## trigonal BaGe2S5 (space group #157)
HSEsol results
total magnetic moment per atom: 0.00 μB per atom

## LiMn2O4 (space group R3m)
PBE results
total magnetic moment per atom: 0.29 μB per atom

## PuNi3-type YNi3
r2SCAN results
total magnetic moment per atom: 0.17 μB per atom
measured: saturation moment per atom = 0.03 μB (magnetic measurement)

## orthorhombic LiNi2MnO4 (space group #64)
r²SCAN+U results
total magnetic moment per atom: 0.50 μB per atom